First-principles data

## tetragonal CoPt4Pd (P4/mmm, no. 123), (110)-oriented surface, 7.7 Å thick
v2-sregTM results
density of states within about 0.2 eV of the Fermi level: 1.154 states/eV per atom
spin polarisation near the Fermi level: -13.52 %
largest spin moment on one atom: 2.168 μB